DFT results

Calculations on a single Ru adatom at a close-packed step of Rh(100) with r2SCAN+rVV10 (remark: the program warned about an electronic state; functionals disagree on its spin; the slab's magnetism may be an artefact) yield a relative energy of the lower-edge step site (terrace = 0) of -0.359 eV.
Calculations on a single Ti adatom at a close-packed step of Mo(110) with r2SCAN+rVV10 (remark: the slab's magnetism may be an artefact) yield a relative energy of the lower-edge step site (terrace = 0) of -0.730 eV.